| formula | space group | functional | DFT-RPBE adsorption energy Ead of molecularly adsorbed CO2 [eV] |
|---|---|---|---|
| Na2Pt2In (0001) surface | No. 164 | RPBE | -1.05 |